Calculated properties

Crystal  Symmetry  System  experiment  Method  Remark  Result
LaScO3  P3m1  -  -  r2SCAN  doubtful: it includes the strain energy of another functional's geometry  ΔE_f -3.59 eV per atom
IIn  -  2D sheet  -  HSE06@PBE  -  computed min. direct gap 2.723 eV
BiSbTe3  -  sheet  -  LDA  without LO-TO splitting  top zone-centre optical mode 172 1/cm
AlF3  Pm-3m, no. 221  -  -  r2SCAN+D3(BJ)  doubtful  direction-averaged hole mass m_h (harmonic mean) 2.266 m_0
ordered Sc0.75In0.25N  P2_1/m, no. 11  -  -  r2SCAN  -  cell length a 5.556 Å; lattice constant b 3.226 Å; lattice parameter c 10.66 Å; mass per unit volume 5.390 g cm⁻³; average nearest-neighbor distance 2.245 Å; conventional unit cell angle β 99.67 °
Ge2Nb  I4/mmm, no. 139  -  Ge2Nb (hexagonal, P6222): formation enthalpy = -87.1 kJ/mol (298 K, derived from disproportionation temperature and thermodynamic data)  PBEsol  -  ΔE_f -0.37 eV per atom
WMoNi5Ir  Amm2  -  -  r2SCAN  -  mass per unit volume 13.02 g cm⁻³; average nearest-neighbor distance 2.518 Å; cell length a 4.262 Å; lattice constant b 5.153 Å; lattice parameter c 8.892 Å; mean Ni-site bond distance (CN = 12) 2.582 Å
MoO9W2  P-3m1, no. 164  -1.5% [0001] uniaxial strain  -  PBEsol  -  cell volume per atom 13.6 Å³ per atom
AlInO3  P6_3/mmc, no. 194  -1% [0001] uniaxial strain  -  PBEsol  -  softest optical mode frequency at q = 0 (negative if unstable) 92.23 1/cm; ε_∞ (isotropic average) 3.943; direction-averaged n(0) 1.986; birefringence (n_e − n_o) -0.056
GeHfSiSnTe8  -  2D sheet  -  PBEsol  -  conduction band minimum below the vacuum level 4.55 eV
ordered W0.5Mo0.5S3  Amm2, no. 38  under biaxial strain of +1.5% in the (001) plane  -  rVV10  -  cell volume per atom 22.8 Å³ per atom
C4HfTa3  Pm-3m, no. 221  -  -  PET-OMAD-S (machine-learned potential)  -  VRH shear modulus G 161.2 GPa; Young's modulus (Voigt–Reuss–Hill average) 407.9 GPa; c11 633.2 GPa; c12 118.0 GPa; c44 116.6 GPa; polycrystalline Poisson's ratio ν (Hill average) 0.265
ordered BaZr0.5Ti0.5O3  Fm-3m, no. 225  +1.5% [110] uniaxial strain, lateral dimensions fixed  -  PBEsol  doubtful: the result may have an error that comes from the set-up or the analysis  effective mass of electrons 0.60 m_0
Cs2InCoF6  Fm-3m  -  -  PBEsol  -  density of electronic states g(E) within roughly 0.2 eV on either side of the Fermi level 0.870 states/eV per atom; spin polarisation in the vicinity of the Fermi level -92.68 %; max. atomic spin moment m_s 2.478 Bohr magnetons
La2O6S  C2/c, no. 15  under biaxial strain of +0.8% in the (010) plane  -  PBE  -  d_max from O to its first coordination shell 2.442 Å; lattice strain perpendicular to the (010) planes -0.788 %
Hf2Ti2TaN5  Imm2  -  -  revTPSS  -  density of electronic states g(E) within roughly 0.2 eV on either side of the Fermi level 0.408 states/eV per atom
NaO3P  R3m, no. 160  same cell size and shape as AgPO3  -  rev-vdW-DF2  without LO-TO splitting  top zone-centre optical mode 1208 1/cm
Mo3TaTi2  Cmmm, no. 65  under biaxial strain of +2% in the (001) plane  -  PBEsol  -  cell length a 3.240 Å; lattice constant b 4.684 Å; lattice parameter c 12.68 Å; mass per unit volume 9.747 g cm⁻³; average nearest-neighbor distance 2.647 Å; smallest first-neighbour distance of molybdenum 2.618 Å
ordered CdS0.4Se0.4Te0.2  I-4m2, no. 119  -  -  PBEsol+D3  -  ΔE_f -0.52 eV per atom
ordered Cd0.6Zn0.4S0.6Se0.4  R3m, no. 160  -  -  PBEsol  -  ΔE_f -0.64 eV per atom
Bi2FeNi  Cmmm, no. 65  -  -  LDA  -  magnetic moment 0.61 μB per atom
La2FeAlO6  P4/mmm  -  -  WC  doubtful  max. atomic spin moment m_s 2.256 Bohr magnetons
ordered Si0.375Ge0.625  P-43m, no. 215  under biaxial strain of +0.5% in the (001) plane  -  Tersoff (force field)  without LO-TO splitting  top zone-centre optical mode 437 1/cm
ordered Hf0.75Zr0.25O2  Pmm2, no. 25  under biaxial strain of +3% in the (010) plane  -  HSE06@PBE  -  computed min. direct gap 6.387 eV